DFT results

Co_5 adsorbed on pristine rutile TiO2(110), most stable flat-lying geometry | r2SCAN+rVV10 (remark: depends on the slab's thickness) | shortest Co-Co bond length in the cluster: 2.28 Å | min. distance to a surface oxygen atom: 1.95 Å | net atomic charge summed over the cluster, Bader method: 1.70 e | ms of the cluster (Hirshfeld, net): 10.3 μB | energy to detach the cluster from the support with its shape held frozen (positive if bound): 7.23 eV